K3Mn2O8 in R-3m by r2SCAN+U => shear modulus 16 GPa, E 42 GPa
calcium molybdenum oxide CaMo<sub>2</sub>O<sub>4</sub> in No. 227 by r2SCAN+U => shear modulus 25 GPa, E 72 GPa
copper cobalt oxide Cu<sub>2</sub>CoO<sub>4</sub> in No. 227 by DFT (r2SCAN) => formation energy per atom -0.85 eV/atom
As4 Cd1 In4 Se1 in No. 160 by r2SCAN with spin-orbit coupling => signed inversion gap at the r2SCAN level (positive if normal, negative if inverted) 0.06 eV
Ge1 Sb1 Zr1 in No. 129 by DFT (r2SCAN) => calculated density 7.46 g/cm^3, ΔE vs. competing phases 2 meV per atom, E<sub>coh</sub> 4.69 eV/atom, electronic density of states at the Fermi level N(E<sub>F</sub>) 0.32 per eV per atom
Ca1 Fe1 La1 O6 Sn1 in No. 7 by r2SCAN+rVV10 => maximum magnetic moment on an individual atom 3.91 μ_B, saturation magnetization 0.00 T, magnetic energy difference ΔE = E<sub>other</sub> − E<sub>FM</sub> (lowest-energy other order) -31 meV per magnetic atom
olivine Mn<sub>2</sub>GeS<sub>4</sub> by DFT (r2SCAN) => calculated density 3.64 g/cm^3, ΔE vs. competing phases -2 meV per atom, E<sub>coh</sub> 3.98 eV/atom [measured: density = 3.59 g/cm³ (orthorhombic, calculated from X-ray cell)]
Cd1 Ge1 In2 N4 in No. 121, (102) surface by r2SCAN+rVV10 => IP 5.41 eV
CdGaSbS in R3m by AFQMC on cohesion (against r2SCAN) => AFQMC correction to the cohesive energy 0.12 eV/atom
Sc<sub>2</sub>Se<sub>3</sub> (scandium sesquiselenide) in No. 70, (100) surface by r2SCAN+rVV10 => γ<sub>surf</sub> 0.61 J m-2
double perovskite Ba<sub>2</sub>MnMoO<sub>6</sub> by r2SCAN+U => calculated density 6.28 g/cm^3, ΔE vs. competing phases -37 meV per atom
KB6 in Pm-3m by DFT (r2SCAN) => shear modulus 113 GPa, E 266 GPa
strontium iron aluminum oxide Sr<sub>2</sub>FeAl<sub>3</sub>O<sub>8</sub> in No. 4 by DFT (r2SCAN) => formation energy per atom -3.00 eV/atom
hafnium molybdenum phosphide HfMoP in No. 189 by the RPA on a reaction (on r2SCAN's orbitals) => energy released on reaction with solid S (RPA) 1.82 eV per S atom
NaPF<sub>6</sub> (sodium hexafluorophosphate) in No. 225, (320) surface by r2SCAN+rVV10 => γ<sub>surf</sub> 0.27 J m-2
Fe3Sn4 in C2/m, (510) surface by DFT (r2SCAN) => work function 4.30 eV
Ba3 Bi2 O9 Te1 in No. 165, (10-11) surface by DFT (r2SCAN) (remark: may be polar) => γ<sub>surf</sub> 0.74 J m-2
BaSrCaMoO6 in F-43m by DFT (r2SCAN) => cell volume per atom 14.4 Å³ per atom
HCl in Cmc21 by r2SCAN+rVV10 => formation energy per atom -0.63 eV/atom
ordered CdW<sub>0.5</sub>Mo<sub>0.5</sub>O<sub>4</sub> in No. 82 by DFT (r2SCAN) => shear modulus 27 GPa, E 75 GPa
intermetallic PdCu<sub>4</sub> in No. 84 by DFT (r2SCAN) => K<sub>0</sub> 168 GPa
alpha-LiAlH4 in P21/c, (011) surface by DFT (r2SCAN) => γ<sub>surf</sub> 0.21 J m-2
indium molybdenum fluoride InMoF<sub>6</sub> in No. 148 by derived from the RPA on the spins' coupling (on r2SCAN+U's orbitals) (remark: too small to rank the orders) => RPA stabilization energy of the lowest antiferro- or ferrimagnetic order over FM 0.4 meV per magnetic atom
Al4SiC4 in P63mc, (0001) surface by r2SCAN+rVV10 => γ<sub>surf</sub> 1.34 J m-2
Mg4PtCu in I422, compare: mixture by RPBE against the same mixture relaxed again => energy above the competing-phase mixture (RPBE) 17 meV per atom
vanadium carbide V<sub>3</sub>C in No. 20 by DFT (r2SCAN) => magnetization M 0.00 μB per atom
intermetallic Mn<sub>24</sub>Al<sub>5</sub> in No. 217 by PBEsol+DMFT at 600 K with a fixed double counting, paramagnetic => charge gap of the paramagnetic DMFT solution 0.0 eV, DMFT instantaneous local magnetic moment 3.064 μ_B, local magnetic moment at long times in dynamical mean-field theory 2.52 μ_B
nickel rhodium selenide NiRh<sub>2</sub>Se<sub>4</sub> in No. 12 by PBEsol+DMFT at 600 K with a fixed double counting, paramagnetic => charge gap of the paramagnetic DMFT solution 0.0 eV, DMFT mass renormalization 1.60, γ<sub>DMFT</sub> per f.u. 16.2 mJ/(mol K²), max. local √⟨m_z²⟩ (DMFT) 1.20 μ_B, maximum persistent local magnetic moment along one axis in the paramagnetic state (DMFT) 0.39 μ_B
Sc<sub>2</sub>S<sub>3</sub> (discandium trisulfide) in No. 12 by DFT (r2SCAN) => K<sub>0</sub> 61 GPa
Ca2TiO4 in I4/mmm by AFQMC on cohesion (against r2SCAN) => AFQMC correction to the cohesive energy -0.21 eV/atom
samarium cobalt germanide Sm<sub>3</sub>Co<sub>2</sub>Ge<sub>3</sub> in No. 63, (010) surface, no spin by DFT (PBEsol) => work function 2.71 eV
yttrium molybdenum oxide YMo<sub>16</sub>O<sub>44</sub> in No. 1 by r2SCAN+U => cell volume per atom 15.6 Å³ per atom